GGA-PBEsol run on AuTiB [Cmcm] finished: cell volume per atom = 12.3 A^3/atom
PET-OMat-S (machine-learned potential) run on Ca3SrS4 [P4/mmm] finished: ΔHf = -2.14 eV/atom
GGA-PBEsol run on ZnLi2 [Cmcm] finished: ΔHf = -0.12 eV/atom
r²SCAN run on CsRbO [F-43m] finished: CBM effective mass = 0.36 mₑ